Calculated properties

fluorite-type CoSi2 in Fm-3m was studied in PW91, where its density of states within about 0.2 eV of the Fermi energy equals 0.337 states/eV per atom and its average Fermi velocity equals 7.631 10⁵ m/s.